Simulation summary

crystal	space group	case	method	result
AgAuZr2	P4/mmm	-	PET-OMat-S (machine-learned potential)	elastic stiffness coefficient c44 66.71 GPa; Poisson's ratio from the Hill-averaged bulk and shear moduli 0.407; longitudinal wave velocity of the polycrystalline aggregate 3.672 km/s; transverse sound velocity vt of the polycrystalline aggregate 1.451 km/s; Debye temperature ΘD from the average sound velocity 181.1 K
InZnCsF6	P312	-	SevenNet-l3i5 (machine-learned potential)	compression modulus 29 GPa
V2Ni2PtPd	Pmm2	-0.5% biaxial strain in the (100) plane	r2SCAN meta-GGA	longest Pd–X distance (X = first-shell neighbor) 2.678 Å; strain component in the direction normal to (100) 0.456 %
ZnTi2N	R-3m	-	r2SCAN meta-GGA	cell volume per atom 12.9 Å³/atom